triclinic C26H26O8 (space group P-1)
functional: r2SCAN+rVV10
electron effective mass for density of states calculations: 6.0 m_0
effective density of states in the conduction band at 300 K: 3.7e+20 per cm³
energy distance from the lowest conduction band to the next: 0.44 eV
valence-band hole effective mass: 26 m_0
valence band DOS mass: 11 m_0
effective valence band density of states (300 K): 9.3e+20 per cm³

rhombohedral rubidium tin bromide (Rb6SnBr8) (space group R-3)
functional: r2SCAN+rVV10
electron effective mass for density of states calculations: 6.0 m_0
effective density of states in the conduction band at 300 K: 3.7e+20 per cm³
energy distance from the lowest conduction band to the next: 0.06 eV
valence-band hole effective mass: 13 m_0
valence band DOS mass: 7.0 m_0
effective valence band density of states (300 K): 4.6e+20 per cm³

monoclinic Ba2SiS4 (space group P2_1/m)
functional: r2SCAN+rVV10
electron effective mass for density of states calculations: 1.5 m_0
effective density of states in the conduction band at 300 K: 4.8e+19 per cm³
energy distance from the lowest conduction band to the next: 0.11 eV
valence-band hole effective mass: 0.92 m_0
valence band DOS mass: 3.0 m_0
effective valence band density of states (300 K): 1.3e+20 per cm³

orthorhombic Ba(H2PO4)2
functional: DFT (r2SCAN)
electron effective mass for density of states calculations: 0.51 m_0
effective density of states in the conduction band at 300 K: 9.1e+18 per cm³
energy distance from the lowest conduction band to the next: 1.18 eV
valence-band hole effective mass: 6.0 m_0
valence band DOS mass: 6.1 m_0
effective valence band density of states (300 K): 3.8e+20 per cm³

orthorhombic cesium lithium barium bromide (Cs2LiBaBr5) (space group Cmc2_1)
functional: r2SCAN+rVV10
electron effective mass for density of states calculations: 1.1 m_0
effective density of states in the conduction band at 300 K: 2.9e+19 per cm³
energy distance from the lowest conduction band to the next: 0.09 eV
valence-band hole effective mass: 13 m_0
valence band DOS mass: 14 m_0
effective valence band density of states (300 K): 1.3e+21 per cm³

triclinic C11H7O3Re (space group P-1)
functional: r2SCAN+rVV10
electron effective mass for density of states calculations: 6.4 m_0
effective density of states in the conduction band at 300 K: 4.1e+20 per cm³
energy distance from the lowest conduction band to the next: 0.08 eV
valence-band hole effective mass: 6.4 m_0
valence band DOS mass: 9.0 m_0
effective valence band density of states (300 K): 6.8e+20 per cm³

monoclinic samarium bismuth oxide (SmBiO3) (space group C2/m)
functional: DFT (r2SCAN)
electron effective mass for density of states calculations: 0.56 m_0
effective density of states in the conduction band at 300 K: 1.1e+19 per cm³
energy distance from the lowest conduction band to the next: 0.96 eV
valence-band hole effective mass: 1.8 m_0
valence band DOS mass: 3.1 m_0
effective valence band density of states (300 K): 1.4e+20 per cm³

orthorhombic rubidium iron sulfide (RbFe2S3) (space group Cmcm)
functional: DFT (r2SCAN)
electron effective mass for density of states calculations: 14 m_0
effective density of states in the conduction band at 300 K: 1.2e+21 per cm³
splitting between the lowest CB and the next like-spin CB: 0.00 eV
valence-band hole effective mass: 6.3 m_0
valence band DOS mass: 8.1 m_0
effective valence band density of states (300 K): 5.7e+20 per cm³

Li3CuI4 (space group I-42m)
functional: r2SCAN+rVV10
electron effective mass for density of states calculations: 0.32 m_0
effective density of states in the conduction band at 300 K: 4.6e+18 per cm³
energy distance from the lowest conduction band to the next: 0.21 eV
valence-band hole effective mass: 3.7 m_0
valence band DOS mass: 8.5 m_0
effective valence band density of states (300 K): 6.2e+20 per cm³

monoclinic C13H12O5 (space group P2_1)
functional: r2SCAN+rVV10
electron effective mass for density of states calculations: 9.2 m_0
effective density of states in the conduction band at 300 K: 7e+20 per cm³
energy distance from the lowest conduction band to the next: 0.00 eV
valence-band hole effective mass: 22 m_0
valence band DOS mass: 14 m_0
effective valence band density of states (300 K): 1.4e+21 per cm³

monoclinic KZn2AsH2 (space group P2_1/m)
functional: DFT (r2SCAN)
electron effective mass for density of states calculations: 1.5 m_0
effective density of states in the conduction band at 300 K: 4.8e+19 per cm³
energy distance from the lowest conduction band to the next: 0.59 eV
valence-band hole effective mass: 1.4 m_0
valence band DOS mass: 2.2 m_0
effective valence band density of states (300 K): 8e+19 per cm³

BiCrO4 (space group Cmcm)
functional: r2SCAN+U
electron effective mass for density of states calculations: 5.1 m_0
effective density of states in the conduction band at 300 K: 2.9e+20 per cm³
splitting between the lowest CB and the next like-spin CB: 0.06 eV
valence-band hole effective mass: 3.9 m_0
valence band DOS mass: 4.2 m_0
effective valence band density of states (300 K): 2.2e+20 per cm³